Q: What does DFT-PBEsol give for LN-type zinc metatitanate?
A: The length of lattice vector a is 5.074 Å and the cell parameter along the c axis is 13.71 Å.
Experiment gives it a = 5.095, c = 13.718 Å (LiNbO3 type).